Simulation summary

## Ag₂Al (space group No. 129), copper at the silver position (Cu_{Ag}) (next to 12 Ag), site fraction 1/16
GGA-PBEsol results
energy of substitution: 0.4 eV

## Mg₁₁CrSi₁₂O₃₆ (space group No. 44)
MS-B86bl results
highest spin magnetic moment among all atomic sites: 3.695 μ_B

## Ru₂PtNi(112̄0) surface (space group No. 160), 6.7 Å slab
SOGGA results
remark: doubtful: it includes the strain energy of another functional's geometry
surface energy per unit area: 3.0 J/m²

## Cs₂KZrOF₅ (space group No. 107), neutral interstitial hydrogen (Hᵢ), 30-atom host supercell
HSE results
calculated width of the largest electronic gap close to EF: 4.816 eV
calculated energy gap between occupied and unoccupied states: 1.667 eV
total spin magnetic moment of the cell: 1 μ_B
highest spin magnetic moment among all atomic sites: 0.667 μ_B

## Mg₆Y₂Zr(112̄0) surface (space group No. 191), 8.9 Å slab
GGA-PBEsol results
vacuum work function: 3.8 eV

## SrNiGe₂(112̄0) surface (space group No. 166), 4.0 Å slab
r²SCAN results
electronic density of states near the Fermi level (within about 0.2 eV): 0.721 states/eV per atom

## Zn₅Pb₃Si₄ (space group No. 215)
GGA-PBEsol results
volume per atom: 21 Å³ per atom

## LiHFeAsO₅ (space group No. 2), bromine at the oxygen position (Br_{O}) (site 4 of 5), site fraction 1/20
r²SCAN+rVV10 results
remark: not the ground state
total spin magnetic moment of the cell: 19 μ_B
highest spin magnetic moment among all atomic sites: 4.062 μ_B

## Ga₂AsSb (space group No. 4)
r²SCAN results
minimum interatomic distance: 2.602 Å

## V₂Sn₃S₁₀ (space group No. 12), 2D slab, layer count 1
rVV10 results
ionization energy: 6.3 eV

## Ga₄Al₃P₄As₃ (space group No. 8)
HSE results
a: 17.12 Å
b-axis lattice constant: 3.932 Å
c-axis lattice parameter: 9.628 Å

## Cs₂ZrBr₅I (space group No. 107), rubidium at the cesium position (Rb_{Cs}), site fraction 1/8
MACE-MPA-0 (machine-learned potential) results
energy of substitution: 0.2 eV